compound; space group; method; heat of formation [eV/atom]; experiment
thallium copper telluride (TlCuTe); P213; r2SCAN+rVV10; -0.15; -
tantalum rhodium boride (TaRh2B2); Imm2; DFT (r2SCAN); -0.61; -
marcasite-type RuTe2; -; DFT (r2SCAN); -0.40; RuTe2 (pyrite type, Pa-3): formation enthalpy = -179 kJ/mol (298 K)
intermetallic NaZnBi; P4/nmm; r2SCAN+rVV10; -0.26; -
Lu2TaReN6; Pc; r2SCAN+rVV10; -1.22; -
PtGeS; Pmn21; DFT (r2SCAN); -0.65; -
LaRhH3; Pm-3m; DFT (r2SCAN); -0.63; -
barium molybdenum sulfide (BaMo3S3); P63/m; DFT (r2SCAN); -1.08; -
Sc3AsSe2Cl2; Immm; HSE06+D3; -2.01; -
barium uranium oxide (BaU4O12); Im-3m; DFT (r2SCAN); -3.39; -
lead indium telluride (Pb3InTe4); Pm-3m; r2SCAN+rVV10; -0.44; -
cesium lanthanum tungsten oxide (CsLaW2O8); R-3; DFT (r2SCAN); -2.70; -
LaScGeH; I4/mmm; DFT (PBEsol); -0.78; -
AgICl4; Ibam; r2SCAN+D4; -0.44; -
barium lutetium sulfide (BaLu2S4); P2/m; DFT (r2SCAN); -2.37; -
iridium zinc germanide (Ir3Zn2Ge); P-3m1; DFT (r2SCAN); -0.28; -
Pd3HgPbS2; R-3m; DFT (PBEsol); -0.39; -
Cu2ZrOI4; Immm; r2SCAN+rVV10; -1.04; -
LiCoNiAl4; P4/mmm; DFT (r2SCAN); -0.38; -
SrCuSbF; P4/nmm; DFT (PBEsol); -1.70; -
Bi2MgGeO6; R3; DFT (r2SCAN); -1.79; -
neodymium platinum oxide (NdPt2O4); I41/a; r2SCAN+rVV10; -1.81; -
Ti2Se2S; Immm; DFT (r2SCAN); -1.38; -
copper magnesium hafnium selenide (Cu2MgHfSe4); Pm; DFT (r2SCAN); -0.95; -
LiMgVO4; Imma; DFT (r2SCAN); -2.73; -
intermetallic Sr4NiPdCu2; Pmm2; DFT (r2SCAN); -0.17; -
Bi2NbO4(AsO4); I-4; DFT (r2SCAN); -1.86; -
SrYHg2; Fm-3m; DFT (PBE); -0.48; -
Ba2Sb2P5Br; P21/m; r2SCAN+rVV10; -0.78; -
Bi2Te3-type In2Te3; R-3m; rev-vdW-DF2; -0.25; In2Te3 (ZnS type, F-43m): formation enthalpy = -199 kJ/mol (298 K)
CoCuSi2; Fm-3m; r2SCAN+rVV10; 0.07; -
gold tin antimonide (AuSnSb); P213; DFT (r2SCAN); -0.10; -